Computed values

| Compound | Symmetry | Theory | Remark | Result |
|---|---|---|---|---|
| Nb3S5 | P1 | r²SCAN+SOC | The undoped crystal's own electrons and holes change the coefficient by 10 μV/K or more up to 10²⁰ per cm³ at 300 K, up to 10²⁰ at 600 K and up to 10²¹ at 900 K, and the second set's often at heavier doping and lower temperature too. Those values hang on the overlap, and on giving electrons and holes the same relaxation time. r2SCAN can close a real gap. HSE06 gives these bands no gap | intrinsic conductivity normalised by the relaxation time τ at 300 K 4.7 ×10¹⁸ per Ω m s; intrinsic conductivity normalised by the relaxation time τ at 600 K 8.2 ×10¹⁸ per Ω m s; intrinsic conductivity normalised by the relaxation time τ at 900 K 12 ×10¹⁸ per Ω m s |
| AuIrSe2 | R-3m | r²SCAN+SOC | The undoped crystal's own electrons and holes change the coefficient by 10 μV/K or more up to 10¹⁸ per cm³ at 600 K and up to 10¹⁹ at 900 K, and the second set's often at heavier doping and lower temperature too. Those values, of which some even have their sign reversed, hang on the gap, and on giving electrons and holes the same relaxation time. r2SCAN usually makes a gap too narrow. HSE06 gives these bands a gap of 1.40 eV | Sa (undoped, 600 K) -462 uV/K; Sa (undoped, 900 K) -332 uV/K; Seebeck coefficient Sc of the undoped material at 600 K -284 uV/K; Seebeck coefficient Sc of the undoped material at 900 K -219 uV/K |